Simulation summary

TbErCF₂ in P3m1, #156 | DFT-HSE06 (remark: 4f levels left out) | calculated direct gap Eg^dir 2.10 eV
Rb₆OSe₂ in P-3m1, #164 | r2SCAN+rVV10 | E(VB) − E(VB−1) 0.00 eV
K2TlGa3I6 in C2/m | r2SCAN+rVV10 | calculated direct gap Eg^dir 2.49 eV | calculated band gap with SOC 2.28 eV
Ca3Ni8Pd in R-3m | DFT-r2SCAN | (ρλ)_max (worst transport axis) 26.3 ×10⁻¹⁶ Ω m² | current spin polarisation P 21 %